Computed values

| compound | system | functional | remark | d33,eff of a clamped film along the film normal [pm/V] |
|---|---|---|---|---|
| wurtzite AlN with Mg on 8.33% of the cation sites and Zr on 8.33% of the cation sites | (0001) film at 0% biaxial strain, one quasi-random Al40Mg4Zr4N48 cell, single domain | DFT (LDA) | the same calculation in r2SCAN+rVV10 missed its lab check | 7.28 |
| La,Ta-codoped polar orthorhombic ZrO2 (Pca2₁) with 6.25% La and 6.25% Ta on the cation sites | (001) film with εxx = εyy = -2% in the film plane, one quasirandom Zr28La2Ta2O64 supercell, monodomain, index 1 for the long axis, index 3 for the polarization direction relative to fluorite | DFT-PBEsol | not checked against measurements | -3.14 |